With DD-PBE0 on HSE06 geometries, we obtain for a N-for-O substitution in rutile SnO$_{2}$ (charge +2, spin 1/2, about C1 symmetry, nucleus: N with 1 O at 1.40 Å and 2 Sn at 2.06 to 2.25 Å, part of the defect and with the most spin) (remark: this charge is never the stable one) a ¹⁴N isotropic hyperfine coupling constant of 43.2 MHz, a ¹⁴N dipolar HFCC A$_{dip}$ (A∥ = A$_{iso}$ + 2A_dip) of 41.2 MHz, a ¹⁴N quadrupole coupling constant e²qQ/h of -5.11 MHz and a Voronoi spin population of the atom of 0.795 electrons.
Calculations on the B–vacancy complex (B$_{\mathrm{Si}}$–V$_{\mathrm{N}}$) in beta-Si$_{3}$N$_{4}$ (P6$_{3}$/m) (charge -1, spin 1/2, on the N site with 3 Si at a mean 1.73 Å, about Cs symmetry, nucleus: N with 3 Si at 1.71 to 1.81 Å, 1.81 Å from the atom with the most spin, mean of 2 alike) with PBEsol on HSE06 geometries (remark: this charge is never the stable one) yield a ¹⁴N isotropic hyperfine coupling constant of 10.1 MHz, a ¹⁴N dipolar HFCC A$_{dip}$ (A∥ = A$_{iso}$ + 2A_dip) of 0.55 MHz, a ¹⁴N quadrupole coupling constant e²qQ/h of -2.13 MHz and a Voronoi spin population of the atom of 0.015 electrons.
Calculations on the N–vacancy complex (N$_{\mathrm{O}}$–V$_{\mathrm{O}}$) in β-Ga$_{2}$O$_{3}$ (charge 0, spin 1/2, on the O site with 3 Ga at a mean 1.91 Å and the O site with 4 Ga at a mean 2.01 Å, about Cs symmetry, nucleus: N with 4 Ga at 1.91 to 1.98 Å, part of the defect, 4.16 Å from the atom with the most spin) with PBEsol on HSE06 geometries (remark: this charge is never the stable one) yield a ¹⁴N isotropic hyperfine coupling constant of 14.4 MHz, a ¹⁴N dipolar HFCC A$_{dip}$ (A∥ = A$_{iso}$ + 2A_dip) of 1.15 MHz, a ¹⁴N quadrupole coupling constant e²qQ/h of 1.29 MHz and a Voronoi spin population of the atom of 0.027 electrons.
With DD-PBE0 on HSE06 geometries, we obtain for the P–H complex (P$_{\mathrm{Si}}$–H$_{\mathrm{i}}$) in sinoite (Si$_{2}$N$_{2}$O) (charge -1, spin 1/2, about C1 symmetry, nucleus: N with 2 Si at 1.64 to 1.65 Å, 2.76 Å from the atom with the most spin) (remark: this charge is never the stable one) a ¹⁴N isotropic hyperfine coupling constant of 19.0 MHz, a ¹⁴N dipolar HFCC A$_{dip}$ (A∥ = A$_{iso}$ + 2A_dip) of 2.88 MHz, a ¹⁴N quadrupole coupling constant e²qQ/h of 1.13 MHz and a Voronoi spin population of the atom of 0.064 electrons.